- interstitial Rh atom in amorphous hydrogenated silicon carbonitride, a-SiCN:H, containing 21 at.% H, q = +2, ensemble mean over amorphous models, lowest-energy site in each: r2SCAN (remark: the glass is a bond-switching model; the guest binds to a flaw of the glass in some cells; charge or spin leaves the guest in some cells) Bader charge of Rh -0.12 e, net spin moment 1 μB